Computed values

When an O atom (bonded to 1 In, 1 Ga and 1 Zn; 2.80 Å from the defect) at an O vacancy with one H 2.6 Å away (charge -1; as H on metal; the missing O was bonded to 1 In, 1 Ga and 1 Zn; the metals nearest to the vacant site are In at 1.5 Å, Ga at 1.6 Å, Ga at 2.6 Å, Ga at 3.5 Å and Ga at 3.6 Å) in amorphous InGaZnO4 is calculated with r²SCAN (remark: such values missed their lab check; a learned potential made the glass; the structure isn't a minimum in HSE06; metals trap two of the electrons, and in HSE06 such forms are almost never as stable as charge +1; the sign means little, as η is near 1), the ¹⁷O QCC (C_Q) is 4.11 MHz and the asymmetry η_Q of the quadrupole coupling tensor is 0.98.
When an O atom (bonded to 4 In; 2.47 Å from the defect) at interstitial H (charge -1; as H on metal; nearest metals Ga at 1.7 Å, In at 1.9 Å, Ga at 3.0 Å, In at 3.2 Å and In at 3.4 Å) in amorphous InGaO_x (In/Ga = 2/1) is calculated with LAK on r2SCAN geometries (remark: such values missed their lab check; a learned potential made the glass; the structure isn't a minimum in HSE06; usually not the lowest form at this charge), the ¹⁷O QCC (C_Q) is -2.37 MHz.
We ran LAK on r2SCAN geometries on an O atom (bonded to 4 In; 3.71 Å from the defect) at an O vacancy holding one H (charge +1; as H on metal; the missing O was bonded to 2 In and 2 Zn; nearest metals Zn at 1.8 Å, Zn at 2.0 Å, In at 2.1 Å, In at 3.0 Å and In at 3.7 Å) in amorphous InZnO_x (In/Zn = 2/1) (remark: such values missed their lab check; a learned potential made the glass; includes a lasting rearrangement of the glass) and found that its ¹⁷O QCC (C_Q) is 2.92 MHz.
When an O atom (bonded to 1 Ga and 2 Zn; 3.84 Å from the defect) at interstitial H (charge -1; as H on metal; nearest metals Zn at 1.7 Å, Zn at 1.8 Å, Zn at 2.8 Å, Zn at 3.3 Å and Zn at 3.4 Å) in amorphous GaZnO_x (Ga/Zn = 1/5) is calculated with HSE06 on r2SCAN geometries (remark: such values missed their lab check; a learned potential made the glass; usually not the lowest form at this charge), the ¹⁷O QCC (C_Q) is 5.29 MHz.
When an O atom (bonded to 3 In and 1 Ga at 1.86 to 2.60 Å) in amorphous InGaZnO_x (In/Ga/Zn molar ratio 3/2/1) (non-defective cell, melt-quench realization 8) is calculated with LAK on r2SCAN geometries (remark: such values missed their lab check; a learned potential made the glass), the ¹⁷O QCC (C_Q) is -3.50 MHz.
When an O atom (bonded to 2 Ga and 1 Zn; 2.97 Å from the defect) at an O vacancy with one H 3.7 Å away (charge -1; as H on metal; the missing O was bonded to 1 Ga and 3 Zn; the metals nearest to the vacant site are Ga at 1.3 Å, Ga at 1.7 Å, Zn at 2.3 Å, Zn at 3.3 Å and Zn at 3.4 Å) in amorphous InGaZnO_x (In/Ga/Zn molar ratio 1/3/6) is calculated with HSE06 on r2SCAN geometries (remark: such values missed their lab check; a learned potential made the glass; metals trap two of the electrons, and in HSE06 such forms are almost never as stable as charge +1), the ¹⁷O QCC (C_Q) is 4.64 MHz.
When an O atom (bonded to 3 Zn at 1.83 to 1.91 Å) in amorphous InGaZnO_x (In/Ga/Zn molar ratio 1/1/2) (non-defective cell, melt-quench realization 7) is calculated with LAK on r2SCAN geometries (remark: such values missed their lab check; a learned potential made the glass), the ¹⁷O QCC (C_Q) is 3.79 MHz.
When an O atom (bonded to 2 In and 2 Ga; 2.72 Å from the defect) at interstitial H (charge -1; as a hydroxyl; nearest metals Ga at 2.3 Å, Ga at 2.6 Å, In at 2.6 Å, Ga at 2.7 Å and In at 2.7 Å) in amorphous In-Ga oxide (In:Ga = 1:1) is calculated with LAK on r2SCAN geometries (remark: such values missed their lab check; a learned potential made the glass; metals trap two of the electrons, and in HSE06 such forms are almost never as stable as charge +1; includes a lasting rearrangement of the glass), the ¹⁷O QCC (C_Q) is 3.01 MHz.
We ran r²SCAN on an O atom (bonded to 2 Ga; to 3 Ga without the defect; 3.54 Å from the defect) at an O vacancy holding one H (charge -1; as H on metal; the missing O was bonded to 3 Ga; nearest metals Ga at 1.8 Å, Ga at 1.8 Å, Ga at 2.6 Å, Ga at 3.4 Å and Ga at 3.5 Å) in amorphous InGaO_x (In/Ga = 1/5) (remark: such values missed their lab check; a learned potential made the glass; metals trap two of the electrons, and in HSE06 such forms are almost never as stable as charge +1; includes a lasting rearrangement of the glass; the sign means little, as η is near 1) and found that its ¹⁷O QCC (C_Q) is 5.27 MHz and its asymmetry η_Q of the quadrupole coupling tensor is 0.99.
When an O atom (bonded to 1 In and 3 Zn at 1.92 to 2.22 Å) in amorphous InZnO_x (In/Zn = 1/2) (non-defective cell, melt-quench realization 5) is calculated with r2SCAN with semicore states (remark: such values missed their lab check; a learned potential made the glass), the ¹⁷O QCC (C_Q) is 0.92 MHz.
When an O atom (bonded to 1 In and 3 Zn; 3.37 Å from the defect) at interstitial H (charge -1; as a hydroxyl; nearest metals Zn at 2.4 Å, Zn at 2.4 Å, Zn at 2.7 Å, Zn at 2.8 Å and Zn at 2.9 Å) in amorphous InZnO_x (In/Zn = 1/3) is calculated with r²SCAN (remark: such values missed their lab check; a learned potential made the glass; it may ionize in a larger cell; metals trap two of the electrons, and in HSE06 such forms are almost never as stable as charge +1; includes a lasting rearrangement of the glass), the ¹⁷O QCC (C_Q) is -2.99 MHz and the asymmetry η_Q of the quadrupole coupling tensor is 0.58.
When an O atom (bonded to 1 Ga and 3 Zn; 3.13 Å from the defect) at an O vacancy holding one H (charge -1; as H on metal; the missing O was bonded to 2 Ga and 1 Zn; nearest metals Ga at 1.2 Å, Ga at 1.8 Å, Zn at 2.1 Å, Ga at 3.4 Å and Ga at 3.7 Å) in amorphous Ga-Zn oxide (Ga:Zn = 1:1) is calculated with LAK on r2SCAN geometries (remark: such values missed their lab check; a learned potential made the glass; metals trap two of the electrons), the ¹⁷O QCC (C_Q) is 2.17 MHz.